Computed values

trigonal Te (P3121), interstitial Mo; r²SCAN+rVV10 with HSE06 band edges (remark: an unsure finite-size correction; a lower state may be missing; a charge may not be stable; this method missed its lab check on levels); zero-phonon line for electron capture in charge state +2: 0.35 eV; Franck–Condon relaxation energy on electron trapping by the +2 charge state: 0.06 eV; emission FWHM at 300 K for electron capture in charge state +2: 0.13 eV
Ru(0001) with a quarter monolayer of atomic oxygen adsorbed at hcp hollows in a (2×2) arrangement, Ru atom (bonded to 10 C) of intact adsorbed Ru(EtCp)2, coverage 0.99 × 10¹⁴ cm⁻²; RPBE ΔSCF on r²SCAN+rVV10 geometries (remark: not checked against measurements; less sure for a transition metal in a compound); core-level Ru 3d5/2 binding-energy shift (relative to Ru bonded to 10 C in gaseous Ru(EtCp)2, after adding the adsorbate-free surface's work function): -0.24 eV
otherwise clean Si(001)-(2×1) surface, band of the bend of SiH bonded to Ge and two Si (mixed with the bend of SiH bonded to three Si; the higher in wavenumber of 2 such; one mode per cell) at the reacting site after the step SiH2* → SiH* + H* (bridging neighbouring atoms of two dimers in one row (Si and Ge)), 2.4 nm² supercell; DFT-PBEsol (remark: the product may have lower forms); harmonic vibrational frequency: 595 cm-1
4H-carborundum (P63mc, #186), tantalum interstitial defect, total magnetic moment 1 μB for q = +4 and 0 μB for q = +3; DFT-HSE06 (remark: the same atoms are lower as another defect; an unsure charge correction; such barriers missed their lab check, and real ones can be far lower); height of the crossing point above the initial-state minimum in the configuration coordinate diagram, hole capture at q = +3: 0.02 eV; hole capture barrier from Marcus theory (initial charge state +3): 0.02 eV
an isolated pair of neutral Ar and Ru atoms, lowest electronic state found, head-on collision, by centre-of-mass energy; scalar-relativistic Hartree-Fock (remark: not checked against measurements); distance of closest approach at 1 eV: 2.406 Å; distance of closest approach at 3 eV: 2.040 Å; distance of closest approach at 10 eV: 1.677 Å; distance of closest approach at 30 eV: 1.357 Å; distance of closest approach at 100 eV: 1.041 Å; distance of closest approach at 300 eV: 0.806 Å
elementary step cyclo[CH(SiI2)CHCHCHCH]_ads → cyclo[CH(SiI)CHCHCHCH]_ads + I_ads at the Si-terminated TaSi2(10-12) surface; harmonic transition-state theory on rev-vdW-DF2 (remark: this method missed its lab check on barriers; the surface itself rearranges); log10 of the rate constant of the forward reaction in s⁻¹ at 200 °C: 10.2; log10 of the rate constant of the forward reaction in s⁻¹ at 300 °C: 10.6; log10 of the rate constant of the forward reaction in s⁻¹ at 400 °C: 10.9; base-10 logarithm of the per-site reverse rate constant in s⁻¹ at 300 °C and unit coverages: 6.8
amorphous In-Ga-O with In:Ga = 1:1, O atom (bonded to 3 Ga at 1.86 to 1.89 Å), quenched sample no. 4, free of defects; DFT-r2SCAN (remark: such values missed their lab check; a learned potential made the glass); ¹⁷O quadrupole coupling constant (C_Q): 6.20 MHz; asymmetry ηQ of the quadrupole coupling tensor: 0.16
the aqueous conversion of [Fe(C2H3O3)(H2O)4]²⁺ (octahedral, sextet, ligand bound by 1 alcohol O and 1 carboxyl O, protonated at carboxyl O) to [Fe(C2H3O3)(H2O)4]²⁺ (octahedral, sextet, ligand bound by 1 alcohol OH and 1 carboxyl O, protonated at coordinated alcohol O), ligand, in any protonation state: glycolate; LC-ωPBE-D3(BJ)/SMD//B3LYP-D4 with no outer waters (remark: not checked against measurements); standard Gibbs energy difference (products − reactants) at 25 °C: 5.7 kJ/mol
a free-standing (100) film of 2 cation layers cut from polar orthorhombic (Pca21) ZrO2, polar axis c, in-plane lattice relaxed, with areas as cut, bare; r²SCAN on r²SCAN+rVV10 geometries (remark: not checked against measurements; the film left that phase as it relaxed, and what it became depends on the search); surface excess energy per unit area relative to the parent crystal, averaged over both sides: 0.789 J/m2; ΔE vs. bulk monoclinic (P21/c): 683.7 meV per cation; magnitude of the vacuum potential step across the slab: 0.00 eV
O-vacancy defect near the SiO2/Si(001) interface, structure 2, 1.4 Å into the Si from interface 1, total charge 0, reaction: Si-Si + H2 → Si-H + H-Si; r²SCAN+rVV10 (remark: one path at one site in one model; may include a change elsewhere in the stack; the reactants have a lower arrangement; not checked against measurements); relative energy of the initial state (zero: separated neutral site and H2 gas molecule): 0.01 eV
tetragonal (P42/nmc) Hf0.5Zr0.5O2 with Lu on 6.25% of the cation sites and compensating vacancies on 1.56% of the O sites, stress-free, one quasi-random Hf15Zr15Lu2O63 cell; r²SCAN+rVV10 (remark: this method missed its lab check); ΔE relative to the polar Pca2_1 phase: 24.0 meV per formula unit
tetragonal (P42/nmc) Hf0.5Zr0.5O2 with Ba on 3.12% of the cation sites and compensating vacancies on 1.56% of the O sites, clamped to the polar phase's (001) plane at +2% biaxial strain, in its own lowest orientation, one quasi-random Zr16Hf15BaO63 cell; r²SCAN+rVV10 (remark: this method missed its lab check; the tetragonal cell is distorted, and is tetragonal only on average); tr(ε^S)/3 (static, relative): 35.5; strain-clamped static relative permittivity normal to the film, fourfold axis perpendicular to the film normal: 41.9; ε_min^S (static, smallest principal value): 22.5; intermediate principal static dielectric constant at constant strain: 38.6; largest principal static dielectric constant at fixed strain: 45.4
a 5-layer stack of BN in Ab Ca Ab Ba Ac stacking, sites lettered from the bottom, anions in capitals; rev-vdW-DF2 with spin-orbit coupling (remark: not checked against measurements); E_CBM at M w.r.t. the vacuum above the top surface: -1.645 eV; fraction of the CBM probability density in layer 1 from the bottom: 2 %; fraction of the CBM probability density in layer 2 from the bottom: 12 %; fraction of the CBM probability density in layer 3 from the bottom: 33 %; fraction of the CBM probability density in layer 4 from the bottom: 38 %; fraction of the CBM probability density in layer 5 from the bottom: 15 %
beta-trisilicon tetranitride, rhodium interstitial defect, total magnetic moment 1 μB for q = 0 and 0 μB for q = -1; DFT-r2SCAN (remark: such energies were too low in their lab check); classical (Franck-Condon) emission energy for radiative electron capture at charge 0: 0.72 eV; E_abs for electron photoemission to the conduction band from q = -1 (vertical): 2.94 eV; vertical emission energy for radiative hole capture at charge state -1: 2.05 eV; E_abs for hole photoemission to the valence band from q = 0 (vertical): 4.27 eV
amorphous In-Ga-O with In:Ga = 1:2, O atom (bonded to 2 In and 2 Ga; 3.38 Å from the defect) at an O vacancy (charge 0; the missing O was bonded to 1 In and 3 Ga; nearest metals In at 1.8 Å, Ga at 1.9 Å, Ga at 2.3 Å, Ga at 2.3 Å and Ga at 3.2 Å); LAK on r²SCAN geometries (remark: such values missed their lab check; a learned potential made the glass); ¹⁷O quadrupole coupling constant (C_Q): 3.63 MHz
O in place of one Ir atom 3.8 Å below the Ir(100) surface, O relaxes off the site; BEEF-vdW on rescaled rev-vdW-DF2 geometries (remark: the same calculation in rev-vdW-DF2 missed its lab check on pure metals; the real surface reconstructs, unlike this one); reaction energy for substituting O for Ir, consuming H2O(g) and releasing H2(g) and Ir(s): 4.40 eV